First-principles data

beta-hafnium chloronitride
functional: DFT-LDA
reciprocal of the direction-averaged inverse hole effective mass: 0.999 mₑ

titanium disulphide (P-3m1)
functional: DFT-LDA
bulk modulus B: 51 GPa
experiment: bulk modulus 45.9 GPa